At the PW91 level, the (100) surface of CoNiB2 [C2/m] (3.6 Å film) shows a density of states within about 0.2 eV of the Fermi level of 0.603 states/eV per atom.

At the revPBE level, MoReSe4 [Cm] shows a density of states within about 0.2 eV of the Fermi level of 0.414 states/eV per atom.

According to RPBE, the (111) facet of nickel disilicide [Fm-3m, No. 225] (15.6 Å thick film) has a density of states within about 0.2 eV of the Fermi level of 0.315 states/eV per atom.

At the DFT (r2SCAN) level, the (100) facet of CN2Nb4 [I4/mmm, No. 139] (11.1 Å thick film) shows a density of states within about 0.2 eV of the Fermi level of 0.481 states/eV per atom.